{"formula": "interstitially incorporated Li in amorphous La2O3", "case": "q = +1, midgap Fermi level, mean over the most stable site in each supercell", "xc": "PBEsol on r2SCAN geometries", "remark": "not checked against measurements; a learned potential made the glass; the glass settled further in some cells", "solution energy with bulk lithium as the reference state [eV]": -1.81, "solution energy with a gas-phase Li atom as reference [eV]": -3.49}
{"formula": "a-In–Ga–Zn–O with cation ratio In:Ga:Zn = 3:1:2", "case": "O atom (neighbours Zn at 1.98 Å (which has 4 O), In at 2.13 Å (6 O), In at 2.19 Å (6 O), In at 2.23 Å (5 O)), quenched, defect-free, sample ID 2, 1 eV broadening applied, energy calibrant: measured ZnO peak", "xc": "r2SCAN with a full core hole", "remark": "not checked against measurements; a learned potential made the glass", "maximum cross-section σ_max of the 1st of 4 O K-edge absorption peaks [Mb]": 0.82, "oxygen K-edge photoabsorption cross section at peak 2 of 4 [Mb]": 0.92, "oxygen K-edge X-ray absorption cross section at peak 3 of 4 [Mb]": 0.89, "σ_peak (O K-edge, peak 4 of 4) [Mb]": 0.91}
{"formula": "ordered Hf0.5Zr0.5O2", "sg": "P-1", "case": "Er on the Zr site, ordered alloy", "xc": "r²SCAN", "number of unpaired electrons outside 4f shells in charge state +1": 0.0, "number of unpaired electrons outside 4f shells in charge state 0": 1, "number of unpaired electrons outside 4f shells in charge state -1": 0.0}
{"formula": "gas-phase EI fragmentation SnClI + e⁻ → [SnI]⁺ + Cl + 2e⁻", "xc": "B2GP-PLYP-D3(BJ)//ωB97X-D3(BJ)", "remark": "not checked against measurements", "thermodynamic threshold (T = 0 K) [eV]": 10.74}
{"formula": "SiH4 on unpassivated NiAl(110)", "case": "molecularly adsorbed at 1.08 per nm²", "xc": "r2SCAN+rVV10", "remark": "partly dissociated, with a bond stretched by over 18%", "Q_Bader(adsorbate), net [e]": -0.18, "ΔΦ_ads [eV]": -0.25}
{"formula": "one Au atom on suspended single-layer 1H-WSe2 with a vacancy cluster of one W plus its six nearest-neighbour Se atoms", "case": "as adsorbed, periodic sheet model with 74 atoms", "xc": "HSE06+rVV10 on r2SCAN+rVV10 geometries", "HOMO energy relative to the vacuum level on the atom's side [eV]": -5.57, "energy of the lowest unoccupied state referenced to the atom-side vacuum level [eV]": -4.90}
{"formula": "wurtzite GaN", "sg": "P6_3mc", "case": "W at an interstitial site, total spin moment of 1 μB in the +3 charge state and 2 μB in the +2 charge state, with a metastable structure in the +2 charge state", "xc": "HSE", "remark": "such barriers missed their lab check, and real ones can be far lower", "nonradiative electron capture barrier in the Marcus approximation, charge state +3 before capture [eV]": 0.08, "hole capture barrier from Marcus theory (initial charge state +2) [eV]": 0.82}
{"formula": "decomposition of surface-bound CH3C(CH2)NH2 to surface-bound CH2C(CH2)NH2 and hydrogen adatom on Cu(111)", "xc": "rev-vdW-DF2", "d_TS(C-H), breaking bond [angstrom]": 1.68, "magnitude of the TS imaginary frequency with the slab atoms held fixed [cm-1]": 1046, "net Bader charge of the adsorbate at the transition state [e]": -0.17, "zero-point energy correction to the forward activation energy [eV]": -0.19}